MgBeZn2Se4 [No. 40] / MACE-MPA-0 (machine-learned potential) / aggregate shear-wave velocity VS 2.485 km/s / Debye temperature from elastic constants 291.3 K